{"formula": "GeCSi₆", "sg": "R3", "xc": "RPBE", "remark": "doubtful: the reference from which the result counts may be unsound", "enthalpy of mixing ΔH_mix from the R3̄ end members GeSi₃ and CSi₃ [meV per atom]": 137.1}